{"formula": "Sc6Pd5Zn", "sg": "Cmmm, #65", "xc": "DFT-r2SCAN", "ε″ (interband, 3 eV)": 5.6, "ε″ (interband, 5 eV)": 13}
{"formula": "LaScSb2", "sg": "R-3m, #166", "xc": "r2SCAN+rVV10", "ε″ (interband, 0.5 eV)": 2.3, "ε″ (interband, 0.75 eV)": 6.8, "ε″ (interband, 1 eV)": 16, "ε″ (interband, 1.25 eV)": 15, "ε″ (interband, 1.5 eV)": 14, "ε″ (interband, 2 eV)": 13}
{"formula": "ScAs", "sg": "P63/mmc, #194", "xc": "DFT-r2SCAN", "ε″ (interband, 0.5 eV)": 10, "ε″ (interband, 0.75 eV)": 11, "ε″ (interband, 1 eV)": 13, "ε″ (interband, 1.25 eV)": 13, "ε″ (interband, 1.5 eV)": 12, "ε″ (interband, 2 eV)": 11}
{"formula": "MnNi4Pd", "sg": "F-43m, #216", "xc": "DFT-r2SCAN", "ε″ (interband, 0.5 eV)": 81, "ε″ (interband, 0.75 eV)": 39, "ε″ (interband, 1 eV)": 33, "ε″ (interband, 1.25 eV)": 31, "ε″ (interband, 1.5 eV)": 28, "ε″ (interband, 2 eV)": 23}
{"formula": "Ca4ScS5", "sg": "I4/mmm", "xc": "DFT-r2SCAN", "ε″ (interband, 3 eV)": 0.02, "ε″ (interband, 5 eV)": 5.1}
{"formula": "Pt6Ga2B", "sg": "Fm-3m", "xc": "DFT-r2SCAN", "ε″ (interband, 3 eV)": 18, "ε″ (interband, 5 eV)": 8.4}
{"formula": "Cr3NiSb4", "sg": "P-3m1", "xc": "DFT-r2SCAN", "ε″ (interband, 3 eV)": 15, "ε″ (interband, 5 eV)": 9.3}
{"formula": "Sr2RhPt3As4", "sg": "P-4m2", "xc": "DFT-r2SCAN", "ε″ (interband, 3 eV)": 8.2, "ε″ (interband, 5 eV)": 6.6}